{"formula": "In-Ga-Zn oxide (amorphous, 1:4:1 metal atomic ratio)", "case": "O atom (neighbours Ga at 1.92 Å (which has 4 O), Zn at 1.95 Å (4 O), Ga at 2.00 Å (5 O), Ga at 2.01 Å (4 O); 2.87 Å from the defect) at an O vacancy (charge 0; the missing O was bonded to 2 Ga; nearest metals Ga at 1.7 Å, Ga at 1.7 Å, Zn at 2.7 Å, Ga at 2.9 Å and Zn at 3.1 Å), convolved with a 1 eV broadening function, energies calibrated on the observed peak of ZnO", "xc": "r2SCAN with a full core hole", "remark": "such values missed their lab check; a learned potential made the glass", "X-ray absorption onset E_onset at the O K edge (0.25 Mb criterion) [eV]": 532.78, "O K-edge absorption centroid position in the 528–548 eV window [eV]": 539.08, "energy position of peak 1 of 2 in the O K-edge X-ray absorption near-edge structure [eV]": 535.1, "energy position of oxygen K-edge XANES peak 2 of 2 [eV]": 539.4}
{"formula": "reduced-density amorphous InGaZnO4 (ρ = 4.75 g cm⁻³)", "case": "O atom (neighbours Zn at 1.91 Å (which has 3 O), In at 2.10 Å (5 O), In at 2.10 Å (4 O); 2.87 Å from the defect) at an O vacancy (charge 0; the missing O was bonded to 2 In, 1 Ga and 1 Zn; nearest metals Zn at 1.8 Å, Ga at 1.9 Å, In at 2.6 Å, In at 2.6 Å and Ga at 3.3 Å), convolved with a 1 eV broadening function, energies calibrated on the observed peak of ZnO", "xc": "r2SCAN with a full core hole", "remark": "such values missed their lab check; a learned potential made the glass", "X-ray absorption onset E_onset at the O K edge (0.25 Mb criterion) [eV]": 531.40, "O K-edge absorption centroid position in the 528–548 eV window [eV]": 538.47, "energy position of peak 1 of 4 in the O K-edge X-ray absorption near-edge structure [eV]": 532.7, "energy position of oxygen K-edge XANES peak 2 of 4 [eV]": 536.5, "position of the 3rd of 4 oxygen K-edge X-ray absorption peaks [eV]": 539.7, "position of the 4th of 4 absorption peaks at the O K edge [eV]": 544.5}
{"formula": "amorphous ternary oxide containing gallium and zinc in a mole ratio of 5 to 1", "case": "O atom (neighbours Ga at 1.80 Å (which has 4 O), Ga at 1.81 Å (4 O); 3.35 Å from the defect) at an O vacancy (charge 0; the missing O was bonded to 3 Ga; nearest metals Ga at 1.5 Å, Ga at 1.7 Å, Ga at 2.4 Å, Ga at 3.1 Å and Ga at 3.4 Å), convolved with a 1 eV broadening function, energies calibrated on the observed peak of ZnO", "xc": "r2SCAN with a full core hole", "remark": "such values missed their lab check; a learned potential made the glass", "X-ray absorption onset E_onset at the O K edge (0.25 Mb criterion) [eV]": 531.90, "O K-edge absorption centroid position in the 528–548 eV window [eV]": 538.23, "energy position of peak 1 of 4 in the O K-edge X-ray absorption near-edge structure [eV]": 534.4, "energy position of oxygen K-edge XANES peak 2 of 4 [eV]": 536.1, "position of the 3rd of 4 oxygen K-edge X-ray absorption peaks [eV]": 538.2, "position of the 4th of 4 absorption peaks at the O K edge [eV]": 545.6}
{"formula": "amorphous In-Ga-Zn oxide (In:Ga:Zn = 10:1:1)", "case": "O atom (neighbours Ga at 1.89 Å (which has 3 O), In at 2.14 Å (5 O), In at 2.29 Å (5 O), In at 2.29 Å (6 O); 2.27 Å from the defect) at an O vacancy (charge 0; the missing O was bonded to 2 In and 1 Ga; nearest metals Ga at 1.5 Å, In at 1.6 Å, In at 2.3 Å, In at 3.2 Å and In at 3.5 Å), 1 eV broadening, energy scale calibrated to ZnO's measured peak", "xc": "r2SCAN with half a core hole", "remark": "such values missed their lab check; a learned potential made the glass", "X-ray absorption onset E_onset at the O K edge (0.25 Mb criterion) [eV]": 531.22, "O K-edge absorption centroid position in the 528–548 eV window [eV]": 538.48, "energy position of peak 1 of 4 in the O K-edge X-ray absorption near-edge structure [eV]": 534.4, "energy position of oxygen K-edge XANES peak 2 of 4 [eV]": 537.7, "position of the 3rd of 4 oxygen K-edge X-ray absorption peaks [eV]": 541.0, "position of the 4th of 4 absorption peaks at the O K edge [eV]": 544.2}
{"formula": "amorphous Ga2O3", "case": "O atom (neighbours Ga at 1.86 Å (which has 4 O), Ga at 1.87 Å (4 O), Ga at 1.92 Å (4 O); 2.36 Å from the defect) at an O vacancy (charge 0; the missing O was bonded to 3 Ga; nearest metals Ga at 1.6 Å, Ga at 1.8 Å, Ga at 2.1 Å, Ga at 3.1 Å and Ga at 3.3 Å), convolved with a 1 eV broadening function, energies calibrated on the observed peak of ZnO", "xc": "LAK with a full core hole on r2SCAN geometries", "remark": "such values missed their lab check; a learned potential made the glass", "X-ray absorption onset E_onset at the O K edge (0.25 Mb criterion) [eV]": 532.17, "O K-edge absorption centroid position in the 528–548 eV window [eV]": 538.89, "energy position of peak 1 of 4 in the O K-edge X-ray absorption near-edge structure [eV]": 533.2, "energy position of oxygen K-edge XANES peak 2 of 4 [eV]": 537.0, "position of the 3rd of 4 oxygen K-edge X-ray absorption peaks [eV]": 539.9, "position of the 4th of 4 absorption peaks at the O K edge [eV]": 542.9}
{"formula": "In-Ga-Zn oxide (amorphous, 2:1:2 metal atomic ratio)", "case": "O atom (neighbours Ga at 1.91 Å (which has 3 O), Ga at 1.98 Å (5 O), Zn at 2.03 Å (4 O), In at 2.29 Å (6 O); 2.97 Å from the defect) at an O vacancy (charge 0; the missing O was bonded to 1 In, 1 Ga and 1 Zn; nearest metals Ga at 1.6 Å, In at 1.6 Å, Zn at 2.0 Å, In at 3.3 Å and Zn at 3.4 Å), convolved with a 1 eV broadening function, energies calibrated on the observed peak of ZnO", "xc": "LAK with a full core hole on r2SCAN geometries", "remark": "such values missed their lab check; a learned potential made the glass", "X-ray absorption onset E_onset at the O K edge (0.25 Mb criterion) [eV]": 532.05, "O K-edge absorption centroid position in the 528–548 eV window [eV]": 538.95, "energy position of peak 1 of 4 in the O K-edge X-ray absorption near-edge structure [eV]": 533.8, "energy position of oxygen K-edge XANES peak 2 of 4 [eV]": 536.4, "position of the 3rd of 4 oxygen K-edge X-ray absorption peaks [eV]": 539.2, "position of the 4th of 4 absorption peaks at the O K edge [eV]": 540.5}
{"formula": "In-Ga-Zn oxide (amorphous, 2:1:3 metal atomic ratio)", "case": "O atom (neighbours Ga at 1.88 Å (which has 4 O), Zn at 2.00 Å (4 O), In at 2.14 Å (5 O), In at 2.38 Å (6 O)), pristine, quenched model 7, 1 eV broadening, energies calibrated against the measured ZnO peak", "xc": "LAK with a full core hole on r2SCAN geometries", "remark": "such values missed their lab check; a learned potential made the glass", "X-ray absorption onset E_onset at the O K edge (0.25 Mb criterion) [eV]": 532.16, "O K-edge absorption centroid position in the 528–548 eV window [eV]": 538.26, "X-ray energy at which the O K-edge absorption has its only peak [eV]": 537.0}
{"formula": "amorphous In2O3", "case": "O atom (neighbours In at 2.11 Å (which has 6 O), In at 2.14 Å (5 O), In at 2.15 Å (6 O), In at 2.25 Å (6 O)), pristine, quenched model 6, 1 eV broadening, energies calibrated against the measured ZnO peak", "xc": "r2SCAN with half a core hole", "remark": "such values missed their lab check; a learned potential made the glass", "X-ray absorption onset E_onset at the O K edge (0.25 Mb criterion) [eV]": 531.93, "O K-edge absorption centroid position in the 528–548 eV window [eV]": 538.40, "energy position of peak 1 of 2 in the O K-edge X-ray absorption near-edge structure [eV]": 534.3, "energy position of oxygen K-edge XANES peak 2 of 2 [eV]": 538.8}